Simulation summary

When amorphous Ta36Si14N50 with one added Li atom (relaxation started from the biggest holes in the network, averaged over sites) is calculated with RPBE on r2SCAN geometries (remark: not checked against measurements; a learned potential made the glass; the glass settled further at some sites), the E_sol (ref. bulk Li) is -0.95 eV.
When a sodium substitutional on scandium in scandium trialuminide [Pm-3m] is calculated with PBEsol on r2SCAN geometries (remark: not checked against measurements), the dissolution energy of Na with elemental bulk Na and Sc as reference states is 2.61 eV.
We ran rev-vdW-DF2 on r2SCAN+rVV10 geometries on one Ar atom in borophosphosilicate glass with a 3:2:14 molar ratio of boron to phosphorus to silicon (model composition Si28B6P4O75) (guest in the most stable position of one cell, its centre 2.93 Å from the nearest atom of the empty glass, nearest guest–host pair Ar–O at 3.09 Å) (remark: not checked against measurements; the glass is a bond-switching model) and found that its incorporation energy E_inc (free-gas reference, negative means bound) is -0.16 eV.
When one HCl molecule in a-SiCN:H (39 at.% H, Si36N22C28H54) (lowest-energy solute site in one amorphous cell, centred 2.69 Å from the nearest atom of the solute-free host, minimum solute–host separation r(H–H) = 1.48 Å) is calculated with r2SCAN+rVV10 (remark: not checked against measurements; the glass is a bond-switching model; for the intact gas, which may also react with the glass), the incorporation energy E_inc (free-gas reference, negative means bound) is -0.48 eV and the zero-point energy (ZPE) contribution to the energy of solution is 0.04 eV.
We ran r2SCAN+rVV10 on one Kr atom in amorphous HfSiO4 (at one cell's lowest site, centred 3.24 Å from the nearest atom of the undisturbed glass, closest contact Kr to O 3.31 Å) (remark: not checked against measurements; a learned potential made the glass) and found that its incorporation energy E_inc (free-gas reference, negative means bound) is -0.41 eV and its zero-point energy (ZPE) contribution to the energy of solution is 0.01 eV.
When the V_Ti–O complex in dititanium nitride [P42/mnm] (O with 5 Ti and 2 N neighbors, including Ti vacancy formation, chemical potentials from gaseous O2 for O and the pure element for Ti) is calculated with r2SCAN+rVV10 on rescaled r2SCAN geometries (remark: not checked against measurements), the solution energy without ZPE correction is -0.90 eV and the energy of solution corrected for zero-point vibrations using r2SCAN frequencies is -0.87 eV.
When one H2O molecule in fluorosilicate glass (SiOF) with 7% F (modelled as Si36F8O68) (at one cell's lowest site, centred 2.63 Å from the nearest atom of the undisturbed glass, closest contact H to O 2.01 Å) is calculated with r2SCAN on r2SCAN+rVV10 geometries (remark: not checked against measurements; the glass is a bond-switching model), the incorporation energy E_inc (free-gas reference, negative means bound) is -0.37 eV.
We ran HSE06 on r2SCAN geometries on amorphous Si4O5N2 with one added Li atom (charge state 0, averaged over the lowest-energy site in each cell) (remark: not checked against measurements; a learned potential made the glass; charge or spin leaves the guest in some cells) and found that its E_sol (ref. free Li atom) is -2.41 eV.
When Ag on N's site in Nb2N [P-31m] (the lowest of the inequivalent sites) is calculated with optB86b-vdW on r2SCAN geometries (remark: not checked against measurements), the solution energy of Ag relative to bulk Ag and N2 is 8.94 eV.
When a tungsten substitutional on aluminum in copper dialuminide [I4/mcm] is calculated with RPBE on r2SCAN geometries (remark: not checked against measurements), the dissolution energy of W with elemental bulk W and Al as reference states is 1.37 eV.
We ran PBE0-D3(BJ) on r2SCAN+rVV10 geometries on one H2 molecule in SiBCN glass (H atomic fraction 8%, model stoichiometry Si28B24N54C8H10) (lowest-energy solute site in one amorphous cell, centred 2.53 Å from the nearest atom of the solute-free host, minimum solute–host separation r(H–H) = 2.51 Å) (remark: not checked against measurements; the glass is a bond-switching model; for the intact gas, which may also react with the glass) and found that its incorporation energy E_inc (free-gas reference, negative means bound) is -0.18 eV.
When an extra Tl atom in hydrogenated amorphous silicon carbonitride (SiCN:H) with 39% H (charge +1, Fermi level at mid-gap, mean over cells' lowest sites) is calculated with PBEsol on r2SCAN geometries (remark: not checked against measurements; the glass is a bond-switching model; the glass settled further in some cells), the E_sol (ref. bulk Tl) is 1.13 eV and the E_sol (ref. free Tl atom) is -1.26 eV.
We ran RPBE on r2SCAN geometries on Ag on Ta's site in Ta4N5 [I4/m] (remark: not checked against measurements) and found that its dissolution energy of Ag with elemental bulk Ag and Ta as reference states is 4.99 eV.
We ran optB86b-vdW on r2SCAN geometries on a copper interstitial in titanium mononitride [Fm-3m] (remark: not checked against measurements) and found that its dissolution energy of Cu, referenced to bulk Cu is 7.64 eV.
We ran PBEsol on r2SCAN geometries on a manganese substitutional on tantalum in ditantalum nitride [P-31m] (remark: not checked against measurements) and found that its dissolution energy of Mn with elemental bulk Mn and Ta as reference states is 1.74 eV.
When Zr on Al's site in NiAl [Pm-3m] (rich limits set by the pure elements or spontaneous vacancies, ignoring other compounds) is calculated with r²SCAN (remark: not checked against measurements), the E_sol(Zr), Ni-rich, μ_Zr = E_bulk(Zr) is -0.12 eV and the E_sol(Zr), Al-rich, μ_Zr = E_bulk(Zr) is 0.94 eV.
When a fluorine interstitial in zirconium mononitride [Fm-3m] (lowest-energy site, F coordinated by 4 Zr and 4 N, F from HF with H2 as by-product) is calculated with PBEsol on rescaled r2SCAN geometries (remark: not checked against measurements), the solution energy without ZPE correction is 3.07 eV and the energy of solution corrected for zero-point vibrations using r2SCAN frequencies is 3.06 eV.
When a fluorine interstitial in trimolybdenum silicide [Pm-3n] (ground-state site, F source: HF, by-product: H2) is calculated with PBEsol on rescaled r2SCAN geometries (remark: not checked against measurements), the solution energy without ZPE correction is 4.94 eV and the energy of solution corrected for zero-point vibrations using r2SCAN frequencies is 4.90 eV.
When one H2O molecule in a-Y2O3 (guest in the most stable position of one cell, its centre 2.41 Å from the nearest atom of the empty glass, nearest guest–host pair H–O at 1.55 Å) is calculated with r2SCAN+rVV10 (remark: not checked against measurements; a learned potential made the glass; for the intact gas, which may also react with the glass), the incorporation energy E_inc (free-gas reference, negative means bound) is -1.11 eV and the zero-point energy (ZPE) contribution to the energy of solution is 0.11 eV.
We ran r2SCAN on r2SCAN+rVV10 geometries on one Ar atom in amorphous silicon oxycarbide with 9% C and no H (modelled as Si42C10O64) (at one cell's lowest site, centred 3.41 Å from the nearest atom of the undisturbed glass, closest contact Ar to O 3.42 Å) (remark: not checked against measurements; the glass is a bond-switching model) and found that its incorporation energy E_inc (free-gas reference, negative means bound) is -0.08 eV.
When an extra Na atom in porous organosilicate glass (SiCOH) with two methyl groups to three Si (charge +1, Fermi level at the gap centre, ⟨lowest-energy site⟩ averaged over the simulation cells) is calculated with r²SCAN (remark: not checked against measurements; the glass is a bond-switching model), the E_sol (ref. bulk Na) is -1.23 eV and the E_sol (ref. free Na atom) is -2.31 eV.
We ran RPBE on rescaled r2SCAN geometries on an oxygen interstitial in osmium [P63/mmc] (energetically preferred site, O with 4 neighboring Os, referenced to O2 gas) (remark: the same calculation in r2SCAN missed its lab check on heats of solution) and found that its solution energy without ZPE correction is 2.89 eV and its energy of solution corrected for zero-point vibrations using r2SCAN frequencies is 2.98 eV.
When amorphous Y2Si2O7 with one added Li atom (charge +1, Fermi level at the gap centre, ⟨lowest-energy site⟩ averaged over the simulation cells) is calculated with r2SCAN+rVV10 on r2SCAN geometries (remark: not checked against measurements; a learned potential made the glass; the glass settled further in some cells), the E_sol (ref. bulk Li) is -2.28 eV and the E_sol (ref. free Li atom) is -3.90 eV.
When a copper interstitial in tungsten mononitride [Pm-3m] is calculated with RPBE on r2SCAN geometries (remark: not checked against measurements), the dissolution energy of Cu, referenced to bulk Cu is 2.67 eV.
When interstitial Mn in TiAlN2 [I41/amd] (an ordered alloy) is calculated with optB86b-vdW on r2SCAN geometries (remark: not checked against measurements), the dissolution energy of Mn, referenced to bulk Mn is 7.22 eV.
When amorphous Ti37Al27C36 with one added Ga atom (relaxation started from the biggest holes in the network, averaged over sites) is calculated with RPBE on r2SCAN geometries (remark: not checked against measurements; a learned potential made the glass), the E_sol (ref. bulk Ga) is 0.46 eV.
We ran PBEsol on r2SCAN geometries on amorphous Cu50Ta50 with one added Mg atom (relaxation started from the biggest holes in the network, averaged over sites) (remark: not checked against measurements; a learned potential made the glass) and found that its E_sol (ref. bulk Mg) is 0.85 eV and its solution energy at the transition state of the lowest-barrier hop (bulk Mg reference) is 2.24 eV.
We ran RPBE on rescaled r2SCAN geometries on interstitial I in Rh [Fm-3m] (most stable site, I taken from HI with release of H2) (remark: not checked against measurements; the small cell strains the interstitial, raising its energy) and found that its solution energy without ZPE correction is 7.98 eV and its energy of solution corrected for zero-point vibrations using r2SCAN frequencies is 8.02 eV.
When a sodium interstitial in hafnium mononitride [Fm-3m] is calculated with RPBE on r2SCAN geometries (remark: not checked against measurements), the dissolution energy of Na, referenced to bulk Na is 9.74 eV.
When an excess Li atom dissolved in OSG (SiCOH) with 1 methyl : 3 Si (charge +1, Fermi level at the gap centre, ⟨lowest-energy site⟩ averaged over the simulation cells) is calculated with HSE06 on r2SCAN geometries (remark: not checked against measurements; the glass is a bond-switching model), the E_sol (ref. free Li atom) is -3.25 eV.
When a silver interstitial in titanium [P63/mmc] is calculated with PBEsol on r2SCAN geometries (remark: not checked against measurements; it pushes an atom of Ti off its site), the dissolution energy of Ag, referenced to bulk Ag is 2.49 eV.
When the bound vacancy–iodine pair in tungsten [Im-3m] (iodine uptake from HI with H2 evolution, at a site bordered by 14 W, counting the cost of creating the vacancy) is calculated with r²SCAN (remark: not checked against measurements), the solution energy without ZPE correction is 5.34 eV and the heat of solution with zero-point correction is 5.36 eV.